First-principles data

## NaCuCoO4 (P2/m)
r2SCAN+U results
450 nm reflectance: 20 %
550 nm reflectance: 33 %
633 nm reflectance: 34 %
650 nm reflectance: 33 %

## RhAu5Zn8 (I-4)
r²SCAN results
450 nm reflectance: 73 %
550 nm reflectance: 76 %
633 nm reflectance: 77 %
650 nm reflectance: 76 %

## Ni9Ga2Te (P4/mmm)
r²SCAN results
450 nm reflectance: 57 %
550 nm reflectance: 66 %
633 nm reflectance: 68 %
650 nm reflectance: 68 %

## tetragonal Mn2VTa (P4/mmm, no. 123)
r²SCAN results
450 nm reflectance: 61 %
550 nm reflectance: 61 %
633 nm reflectance: 63 %
650 nm reflectance: 63 %

## orthorhombic Ta5Zr (Cmmm, no. 65)
r²SCAN results
450 nm reflectance: 40 %
550 nm reflectance: 37 %
633 nm reflectance: 63 %
650 nm reflectance: 68 %

## monoclinic W2Y2Ge2C (C2/m, no. 12)
r²SCAN results
450 nm reflectance: 44 %
550 nm reflectance: 46 %
633 nm reflectance: 46 %
650 nm reflectance: 46 %

## La5AsS4 (I4/mmm)
r2SCAN+rVV10 results
450 nm reflectance: 22 %
550 nm reflectance: 15 %
633 nm reflectance: 23 %
650 nm reflectance: 28 %

## cubic Pd7Te (Fm-3m, no. 225)
r²SCAN results
450 nm reflectance: 57 %
550 nm reflectance: 66 %
633 nm reflectance: 66 %
650 nm reflectance: 66 %

## monoclinic La4SiAs2S (P2/m, no. 10)
r2SCAN+rVV10 results
450 nm reflectance: 32 %
550 nm reflectance: 28 %
633 nm reflectance: 32 %
650 nm reflectance: 33 %

## tetragonal GaCoMo (I4mm, no. 107)
r²SCAN results
450 nm reflectance: 55 %
550 nm reflectance: 58 %
633 nm reflectance: 58 %
650 nm reflectance: 59 %

## orthorhombic RuTaB (Pmma, no. 51)
r²SCAN results
450 nm reflectance: 55 %
550 nm reflectance: 55 %
633 nm reflectance: 54 %
650 nm reflectance: 55 %

## BaSbP (P21/m)
r2SCAN+rVV10 results
450 nm reflectance: 42 %
550 nm reflectance: 49 %
633 nm reflectance: 52 %
650 nm reflectance: 53 %

## orthorhombic NbZrB4 (Immm, no. 71)
r²SCAN results
450 nm reflectance: 43 %
550 nm reflectance: 51 %
633 nm reflectance: 58 %
650 nm reflectance: 59 %

## CrIrPt2 (P4/mmm)
r²SCAN results
450 nm reflectance: 64 %
550 nm reflectance: 58 %
633 nm reflectance: 63 %
650 nm reflectance: 63 %

## cubic Ga4Ru4Ba3 (I-43m, no. 217)
r²SCAN results
450 nm reflectance: 45 %
550 nm reflectance: 41 %
633 nm reflectance: 52 %
650 nm reflectance: 54 %

## delta-MoN (P63mc, no. 186)
r²SCAN results
450 nm reflectance: 51 %
550 nm reflectance: 52 %
633 nm reflectance: 58 %
650 nm reflectance: 59 %

## MgIr6Ga5 (Cmmm)
r²SCAN results
450 nm reflectance: 45 %
550 nm reflectance: 46 %
633 nm reflectance: 48 %
650 nm reflectance: 49 %

## tetragonal Ga4Pd3IrY2 (P-4m2, no. 115)
r²SCAN results
450 nm reflectance: 50 %
550 nm reflectance: 55 %
633 nm reflectance: 61 %
650 nm reflectance: 62 %

## Zr3Ag2Al7 (R-3m)
r²SCAN results
450 nm reflectance: 54 %
550 nm reflectance: 55 %
633 nm reflectance: 52 %
650 nm reflectance: 53 %

## MgRhGe (P4/nmm)
r²SCAN results
450 nm reflectance: 48 %
550 nm reflectance: 49 %
633 nm reflectance: 51 %
650 nm reflectance: 51 %

## monoclinic Sn2Sr2N (P21/m, no. 11)
r2SCAN+rVV10 results
450 nm reflectance: 41 %
550 nm reflectance: 37 %
633 nm reflectance: 38 %
650 nm reflectance: 38 %

## Sc4Ir2Si (R-3m)
r²SCAN results
450 nm reflectance: 39 %
550 nm reflectance: 47 %
633 nm reflectance: 46 %
650 nm reflectance: 48 %

## La5SbSe4 (Immm)
r2SCAN+rVV10 results
450 nm reflectance: 20 %
550 nm reflectance: 23 %
633 nm reflectance: 18 %
650 nm reflectance: 17 %

## orthorhombic PdRhP (Pnma, no. 62)
r²SCAN results
450 nm reflectance: 48 %
550 nm reflectance: 46 %
633 nm reflectance: 52 %
650 nm reflectance: 52 %

## Y2Pd3AgSn4 (P-4m2)
r²SCAN results
450 nm reflectance: 44 %
550 nm reflectance: 48 %
633 nm reflectance: 55 %
650 nm reflectance: 56 %

## orthorhombic Ta3O2 (Aem2, no. 39)
r²SCAN results
450 nm reflectance: 45 %
550 nm reflectance: 50 %
633 nm reflectance: 51 %
650 nm reflectance: 51 %

## hexagonal AgPd5Sc3 (P63/mcm, no. 193)
r²SCAN results
450 nm reflectance: 44 %
550 nm reflectance: 41 %
633 nm reflectance: 41 %
650 nm reflectance: 41 %

## tetragonal Al7RhLa2 (P-4m2, no. 115)
r²SCAN results
450 nm reflectance: 52 %
550 nm reflectance: 62 %
633 nm reflectance: 63 %
650 nm reflectance: 63 %

## cubic TiPd3Se4 (P-43m, no. 215)
r2SCAN+rVV10 results
450 nm reflectance: 27 %
550 nm reflectance: 15 %
633 nm reflectance: 58 %
650 nm reflectance: 59 %

## orthorhombic RuYSi (Pnma, no. 62)
r²SCAN results
450 nm reflectance: 46 %
550 nm reflectance: 45 %
633 nm reflectance: 49 %
650 nm reflectance: 49 %

## tetragonal Sn3Pd4CaSr2 (P-4m2, no. 115)
r²SCAN results
450 nm reflectance: 40 %
550 nm reflectance: 48 %
633 nm reflectance: 60 %
650 nm reflectance: 60 %

## orthorhombic Pt2Pd2P (Ccc2, no. 37)
r²SCAN results
450 nm reflectance: 46 %
550 nm reflectance: 55 %
633 nm reflectance: 60 %
650 nm reflectance: 61 %